DFT results

## bond-breaking step that turns adsorbed AlHF into adsorbed AlF plus hydrogen adatom on Al/Ir-terminated IrAl(110)
RPBE//rev-vdW-DF2 results
remark: a bond is so stretched that an adsorbate may be little more than its pieces
Ea from the adsorbed reactant: 0.13 eV

## fcc Cu, Co_Cu defect
r2SCAN results
remark: the same calculation in PBEsol missed its lab check
defect relaxation volume: 0.5 Å³
biaxial strain coefficient of the formation energy, (111) plane, tensile strain positive: -7 meV/%
slope of defect formation energy vs. axial tensile strain, uniaxial stress in the [100] direction: -1 meV/%

## gas-phase reaction Sn(triaz)2 → Sn(triaz) + triaz, triaz: 1,3-diisopropyltriazenido
a collision-limit estimate on ωB97M-V//PBE0-D3(BJ) results
remark: not checked against measurements
log10 of an upper bound on the high-pressure rate constant in s⁻¹ at 200 °C: -11.0
log10 of an upper bound on the high-pressure rate constant in s⁻¹ at 300 °C: -5.2
log10 of an upper bound on the high-pressure rate constant in s⁻¹ at 400 °C: -1.2

## amorphous gallium zinc oxide with an atomic Ga:Zn ratio of 1:1, O atom (bonded to 1 Ga and 2 Zn; 2.37 Å from the defect) at an O vacancy holding one H (charge +1; as H on metal; the missing O was bonded to 2 Ga and 2 Zn; nearest metals Zn at 1.8 Å, Zn at 2.0 Å, Ga at 2.5 Å, Zn at 3.0 Å and Ga at 3.0 Å)
HSE06 on r²SCAN geometries results
remark: such values missed their lab check; a learned potential made the glass
¹⁷O NMR quadrupolar coupling parameter C_Q: 5.83 MHz

## TiN (100), bare, Mo(C6H6)2 adsorbed on a full inhibitor layer of butanethiol (bound by BuSH → C4H9S* + ½ H2; 5.6 per nm²), less one molecule per cell,, 1.78 nm² supercell, gas pressure 10 Pa
transition-state theory on optB88-vdW//r²SCAN+rVV10 results
remark: not checked against measurements; a structure isn't fully relaxed; the reference layer relaxed to a lower form; with estimated vibrations
log10 of the equilibrium fractional coverage by the intact molecule at 250 °C, ignoring reactions: -5.8

## HfO2/SiO2 gate stack on Si(110), Si atom (bonded to 3 Si at 2.33 to 2.36 Å; 0.0 Å from the defect's centre; 0.4 Å into the Si from the Si/SiO2 interface at the channel's upper face) at a Si dangling bond (backed by three Si, a centre of the Pb family) (charge -1; 0.4 Å into the Si from the Si/SiO2 interface at the channel's upper face) in a stack
r²SCAN ΔSCF on HSE06 geometries results
remark: atoms' shifts narrowly missed their lab check; one small model of the interface; the frozen core made Si's shifts 12% too large in test molecules
Si 2p core-level binding-energy shift ΔEB from the average peak position inside the pristine silicon: -1.44 eV

## OH-terminated amorphous Al2O3 (7.2 OH nm⁻²), reaction [C4H9O3P]H* + MoF6 → [C4H9O3P]MoF5* + HF at a full inhibitor layer of butylphosphonic acid (bound by BuPO3H2 + OH* → PC4H10O3* + H2O; 5.4 per nm²), in-plane cell area 1.11 nm²
r²SCAN+rVV10 results
remark: one patch of a glass that a learned potential made; the reference layer relaxed to a lower form; the slab has a lower form
r‡(H–F) for the reacting atoms: 1.12 Å
r‡(Mo–O) for the reacting atoms: 2.07 Å
r‡(O–H) for the reacting atoms: 1.25 Å
r‡(Mo–F) for the reacting atoms: 2.16 Å

## gas-phase electron-impact dissociative ionization LuS + e⁻ → S⁺ + Lu + 2e⁻
B2GP-PLYP-D3(BJ)//ωB97X-D3(BJ) results
remark: not checked against measurements; includes a large, rough spin-orbit shift; an atom's spin-orbit lowering may be too small
thermochemical onset at 0 K: 15.51 eV

## H3PO4-induced splitting of YCl2(H2O)-OY(OH)2(H2O) (Y2O3 model cluster) at its Y–O bond under aqueous conditions, 3 additional explicit waters, etchant concentration 1 mol/L, via initial coordination of the entering group to the metal
r²SCAN-D4/SMD//B3LYP-D4 results
remark: this method missed its lab check; includes the metal's uptake of water; the metal may hold too few waters; forms with a further bridge, which can be much lower, were left out
Gibbs energy ΔG of the post-reactive complex relative to the reactants at infinite separation (25 °C): -143.9 kJ mol⁻¹

## CH(SiH3)CHCHCHCH ring adsorbed on the silicon-terminated (10-11) face of hexagonal MoSi2
rev-vdW-DF2 results
closest C(ads)–Si(surf) contact: 1.92 Å
longest silicon-hydrogen bond length in the adsorbate: 1.50 Å
Si–C bond distance in the adsorbate: 1.90 Å
longest C–C bond in the adsorbed species: 1.56 Å

## SiBrI on Si-terminated NbSi2(10-12)
rev-vdW-DF2 results
remark: this method missed its lab check; some starts fell apart, so it may be short-lived
formation energy with HBr(g), SiH4(g), HI(g) and H2(g) as reference species: -2.43 eV

## free-standing wz-ZnO(0001) (bulk space group P6_3mc, thickness of 10 cation layers), adsorbate-free
LDA on r²SCAN+rVV10 geometries results
remark: not checked against measurements; the relaxation didn't fully converge; unsure, as the film's gap is nearly or fully closed in r2SCAN+rVV10; includes the effect of the field from its faces' net charge
slab energy in excess of the bulk crystal divided by the total area of both surfaces: 1.864 J m⁻²
total energy with respect to the bulk wurtzite structure (space group P63mc): 210.4 meV per cation